{"compound": "Pt4IrSc5", "space_group": "#123", "method": "DFT (PBEsol)", "remark": "without LO-TO splitting", "maximum zone-center phonon frequency (no LO-TO splitting) [cm^-1]": 287}